Computed values

magnesium molybdenum oxide (MgMo₃O₆) (Cm) / DFT-HSE06 / calculated band gap 1.07 eV